First-principles data

Crystal; Case; Method; Shortest Y–Cu interatomic distance involving the solute [Å]; Atoms-in-molecules (AIM) charge of the Y solute atom [e]; V_Vor(Y solute) [Å3]
Y at the Σ5 (001) twist boundary in face-centred cubic Cu; most favorable segregation site, 1 solute per 0.64 nm²; r2SCAN; 2.75; 1.63; 15.6